Simulation summary

Mg$_2$AuIn (P4/mmm), lead at the indium position, 1 of 8 replaced by BLYP → DOS near E$_F$ (about ±0.4 eV) 0.360 states/eV per atom
Ti$_4$CoCu$_3$ (100) surface (I4mm), film thickness 4.3 Å by EAM (force field) → surface energy 1.56 J m⁻²
KAu2PSe4 (I222), Sb substituting for P, 1 in 4 by DFT-HSE06 → theoretical maximum gap around the Fermi energy 1.373 eV, theoretical HOMO-LUMO gap 1.373 eV
Cu2AsSe2S (Cmc21), (010) surface, 3.7 Å film by DFT-PBEsol (remark: doubtful) → DOS near E$_F$ (about ±0.2 eV) 0.464 states/eV per atom
Ca$_3$Ag$_2$Al$_9$ (C2/m), neutral calcium monovacancy (12-fold site), 28-atom host supercell by DFT-HSE06 → DOS near E$_F$ (about ±0.4 eV) 0.239 states/eV per atom
CuSbS$_2$ (C2/c) by SOGGA → DOS near E$_F$ (about ±0.2 eV) 0.224 states/eV per atom
VCl$_3$ (C2/m), 2D slab, 1-layer by r2SCAN+D3(BJ) (remark: doubtful) → CBM depth below vacuum 6.08 eV
Ta$_2$V$_3$Co (R$\bar{3}$m), neutral nitrogen interstitial defect, 24-atom host supercell by MS-B86bl → DOS near E$_F$ (about ±0.4 eV) 0.996 states/eV per atom
Rb$_4$NiO$_4$ (010) surface (C2/m), film thickness 6.3 Å by HISS → largest atomic spin magnetic moment 1.186 Bohr magnetons
CaZnW$_2$O$_8$ (I$\bar{4}$) by DFT-PBEsol → electron effective mass 0.90 m₀
Zn$_2$SeTe (P3m1), chlorine at the tellurium position (site 3 of 4), 1 of 12 replaced by r2SCAN+rVV10 (remark: doubtful) → substitutional energy 0.63 eV
Mg$_2$SiO$_4$ (P$\bar{3}$m1), rhodium at the magnesium position (site 1 of 2), 1 of 12 replaced by DFT-HSE06 (remark: doubtful) → theoretical maximum gap around the Fermi energy 2.375 eV; vs measured: undoped Mg2SiO4 (forsterite, Pnma): band gap = 8.7 eV (300 K, normal-incidence specular reflectance)